## W$_{4}$Zn$_{3}$CdO$_{16}$ (P2)
r2SCAN+D3(BJ)-ATM results
theoretical band gap: 3.34 eV

## Zr2PdAs3 (P-4m2)
HISS results
theoretical band gap: 0.00 eV

## InHgBa$_{2}$ (Fm$\bar{3}$m)
r²SCAN results
theoretical band gap: 0.00 eV

## potassium nitrite (KNO$_{2}$) (Amm2)
HSEsol results
theoretical band gap: 4.04 eV

## Rh$_{3}$Mo$_{2}$Mg (P4/mmm)
optB88-vdW results
theoretical band gap: 0.00 eV

## Sn2TaNbO7 (Cm)
r²SCAN results
theoretical band gap: 1.96 eV

## GaIn$_{5}$Se$_{3}$S$_{3}$ (P3m1), +0.75% biaxial strain parallel to (0001)
rMGGAC results
theoretical band gap: 1.59 eV

## Mo$_{3}$N (P6$_{3}$22), in the Ti$_{3}$N lattice
GGA-PBEsol results
theoretical band gap: 0.00 eV

## PtNi3O6 (R3), +1% biaxial strain in the (0001) plane
HSE results
theoretical band gap: 1.80 eV

## ordered Zn$_{0.5}$Cd$_{0.5}$Te (Cm)
PBEsol+D3(BJ) results
theoretical band gap: 1.02 eV

## TlAgTe (Pnma), (001) biaxial strain, ε$_{∥}$ = +1.6%, ε$_{⊥}$ = 0
PBE0 results
theoretical band gap: 1.75 eV

## titanium orthosilicate (TiSiO$_{4}$) (I$\bar{4}$)
HSE12s results
theoretical band gap: 6.28 eV

## Ga$_{2}$Co$_{3}$V (P4/mmm)
SOGGA results
theoretical band gap: 0.00 eV

## alpha-GeTe (R3m)
DD-RSH-CAM results
theoretical band gap: 0.77 eV
experiment: optical gap 0.8 eV (crystalline, approximate absorption edge, probably Burstein-shifted above the true gap)

## GaNaK$_{2}$I$_{4}$ (P2/m)
HSE03 results
theoretical band gap: 3.65 eV

## SrCoSi (P4/nmm)
LDA results
theoretical band gap: 0.00 eV

## magnesium orthosilicate (Mg$_{2}$SiO$_{4}$) (Fd$\bar{3}$m)
PBEsol+D3(BJ) results
theoretical band gap: 4.92 eV
experiment: Mg2SiO4 (forsterite, Pnma): band gap 8.7 eV (300 K, normal-incidence specular reflectance)

## MgHg4Se5 (I-4m2)
HSE results
theoretical band gap: 0.43 eV

## NaAlS2 (R-3m)
HSE results
theoretical band gap: 3.55 eV

## Mg$_{2}$Sr$_{3}$BaAs$_{3}$P (Cm)
HSE results
theoretical band gap: 1.72 eV

## ScHfTaO6 (P42nm), +4.5% uniaxial strain along [100], other dimensions held
r2SCAN+D3(BJ) results
theoretical band gap: 3.81 eV

## Pt$_{4}$La$_{4}$SbP$_{3}$ (Imm2), in the La$_{4}$Pt$_{4}$SbAs$_{3}$ lattice
HSE results
theoretical band gap: 0.00 eV

## BaF$_6$Sn (No. 166), uniaxial strain ∥ [11-20]: +1%
PBEsol+D3 results
theoretical band gap: 4.53 eV

## Ru$_{2}$Mo$_{2}$CN (Imm2)
HSE12s+SOC results
theoretical band gap: 0.00 eV

## Hf3GeO8 (Pmmm)
DD-r2SCANH results
theoretical band gap: 4.26 eV

## Ga$_{2}$AlZr (P4/mmm)
BEEF-vdW results
theoretical band gap: 0.00 eV

## ZrSn3O8 (Pmmm)
PBE0 results
theoretical band gap: 4.10 eV

## A15 V3Au (Pm-3n)
SCAN+rVV10 results
theoretical band gap: 0.00 eV
experiment: band gap 0 eV (A15, a metal, no gap)

## Cu2MoBr6 (R-3)
HSE results
remark: doubtful
theoretical band gap: 0.29 eV

## HgCdSeTe (I212121)
revPBE0 results
theoretical band gap: 1.21 eV

## BiCuSrSe$_{3}$ (P2$_{1}$/m)
PBEsol+U results
theoretical band gap: 0.91 eV

## Pd$_{2}$RbCs$_{3}$Te$_{4}$ (C2), P = 4 GPa
GGA-PBEsol results
theoretical band gap: 0.52 eV